Calculated properties

We ran r²SCAN on interstitial C at the full screw dislocation core in cubic germanium (space group Fd-3m) (Burgers vector 1/2⟨110⟩, line along ⟨110⟩, core structure: glide set, reconstructed with a double period, one defect per 16.1 Å of line) (remark: this method missed its lab check in Si; the clean dislocation would itself be charged) and found that its defect–dislocation binding energy for q = 0, positive for attraction is 2.32 eV.